ωB97X-D3(BJ) run on gaseous ReI2⁺, quintet, cation of: rhenium diiodide finished: E_ZPE = 0.035 eV
ωB97X-D3(BJ) run on gaseous FeOBr2, name: dibromooxoiron finished: E_ZPE = 0.120 eV
ωB97X-D3(BJ) run on gaseous Zn(allyl)Me⁺, doublet, cation of: (allyl)(methyl)zinc finished: E_ZPE = 2.845 eV
ωB97X-D3(BJ) run on gaseous ScCl2(OMe)⁺, doublet, cation of: dichloro(methoxo)scandium finished: E_ZPE = 1.105 eV, lowest normal-mode frequency (harmonic) = 42 cm^-1, highest harmonic vibrational frequency = 3126 cm^-1
ωB97X-D3(BJ) run on gaseous Ni(CO)(N2)⁻, doublet, anion of: carbonyl(dinitrogen)nickel finished: E_ZPE = 0.404 eV, lowest normal-mode frequency (harmonic) = 71 cm^-1, highest harmonic vibrational frequency = 2008 cm^-1
ωB97X-D3(BJ) run on gaseous SiFBr3⁺, doublet, cation of: tribromofluorosilane finished: E_ZPE = 0.191 eV, lowest normal-mode frequency (harmonic) = 89 cm^-1, highest harmonic vibrational frequency = 1007 cm^-1
ωB97X-D3(BJ) run on gaseous RhH(CO)⁻, doublet, anion of: carbonylhydridorhodium finished: E_ZPE = 0.351 eV, lowest normal-mode frequency (harmonic) = 207 cm^-1, highest harmonic vibrational frequency = 1993 cm^-1
ωB97X-D3(BJ) run on gaseous AlH(NH2)2, name: diamidohydridoaluminium finished: E_ZPE = 1.582 eV, lowest normal-mode frequency (harmonic) = 204 cm^-1, highest harmonic vibrational frequency = 3706 cm^-1
ωB97X-D3(BJ) run on gaseous WO2(OMe)2⁺, doublet, cation of: dimethoxodioxotungsten finished: E_ZPE = 2.450 eV
ωB97X-D3(BJ) run on gaseous Ta(SiH3)Cl4⁺, doublet, rearranged, cation of: tetrachloro(silyl)tantalum finished: E_ZPE = 0.863 eV
ωB97X-D3(BJ) run on gaseous Zr(NHMe)4, name: tetrakis(methylamido)zirconium finished: E_ZPE = 5.825 eV
ωB97X-D3(BJ) run on gaseous HfH(NMe2)3, name: tris(dimethylamido)hydridohafnium finished: E_ZPE = 6.851 eV
ωB97X-D3(BJ) run on gaseous AlF2I, name: difluoroiodoaluminium finished: E_ZPE = 0.168 eV
ωB97X-D3(BJ) run on gaseous Ru(PhEt)(cod)⁻, doublet, anion of: (1,5-cyclooctadiene)(ethylbenzene)ruthenium (remark: the ion is at best metastable) finished: E_ZPE = 9.225 eV
ωB97X-D3(BJ) run on gaseous AlF2Cl⁻, doublet, anion of: chlorodifluoroaluminium finished: E_ZPE = 0.155 eV
ωB97X-D3(BJ) run on gaseous SeI2⁺, doublet, cation of: selenium diiodide finished: E_ZPE = 0.042 eV
ωB97X-D3(BJ) run on gaseous AuO, name: gold monoxide finished: E_ZPE = 0.035 eV, harmonic wave number ν̃_harm = 560 cm^-1
ωB97X-D3(BJ) run on gaseous SnCl3(NH2), name: amidotrichlorotin finished: E_ZPE = 0.795 eV, lowest normal-mode frequency (harmonic) = 64 cm^-1, highest harmonic vibrational frequency = 3655 cm^-1
ωB97X-D3(BJ) run on gaseous InH2(SMe)⁺, doublet, cation of: dihydrido(methanethiolato)indium finished: E_ZPE = 1.380 eV, lowest normal-mode frequency (harmonic) = 58 cm^-1, highest harmonic vibrational frequency = 3192 cm^-1
ωB97X-D3(BJ) run on gaseous Si(SiH3)⁺, singlet, cation of: (silyl)silicon finished: E_ZPE = 0.647 eV, lowest normal-mode frequency (harmonic) = 285 cm^-1, highest harmonic vibrational frequency = 2281 cm^-1
ωB97X-D3(BJ) run on gaseous GeH2(SiH3)⁻, singlet, anion of: dihydrido(silyl)germanium finished: E_ZPE = 1.009 eV, lowest normal-mode frequency (harmonic) = 163 cm^-1, highest harmonic vibrational frequency = 2108 cm^-1
ωB97X-D3(BJ) run on gaseous Mg(SiH3)2⁺, doublet, cation of: bis(silyl)magnesium finished: E_ZPE = 1.293 eV
ωB97X-D3(BJ) run on gaseous SiMe2(OSiMe3)2⁺, doublet, cation of: octamethyltrisiloxane finished: E_ZPE = 8.327 eV
ωB97X-D3(BJ) run on gaseous AsCl2(SMe)⁻, doublet, anion of: dichloro(methanethiolato)arsine finished: E_ZPE = 1.122 eV, lowest normal-mode frequency (harmonic) = 28 cm^-1, highest harmonic vibrational frequency = 3186 cm^-1
ωB97X-D3(BJ) run on gaseous CF3OCH3⁻, doublet, in loosely held pieces, anion of: methyl trifluoromethyl ether finished: E_ZPE = 1.275 eV
ωB97X-D3(BJ) run on gaseous AsF, name: arsenic monofluoride finished: E_ZPE = 0.043 eV, harmonic wave number ν̃_harm = 700 cm^-1
ωB97X-D3(BJ) run on gaseous IrH(CO)2⁺, doublet, cation of: dicarbonylhydridoiridium finished: E_ZPE = 0.662 eV, lowest normal-mode frequency (harmonic) = 83 cm^-1, highest harmonic vibrational frequency = 2464 cm^-1
ωB97X-D3(BJ) run on gaseous AuMe3⁺, doublet, cation of: trimethylgold finished: E_ZPE = 2.907 eV
ωB97X-D3(BJ) run on gaseous AlMe2(OAc), name: (acetato)dimethylaluminium finished: E_ZPE = 3.377 eV
ωB97X-D3(BJ) run on gaseous SiCpH2⁺, singlet, cation of: (cyclopentadienyl)dihydridosilicon finished: E_ZPE = 2.770 eV
ωB97X-D3(BJ) run on gaseous CoClBr⁻, triplet, anion of: bromochlorocobalt finished: E_ZPE = 0.048 eV
ωB97X-D3(BJ) run on gaseous ZrCl(OH)⁻, doublet, anion of: chloro(hydroxo)zirconium finished: E_ZPE = 0.350 eV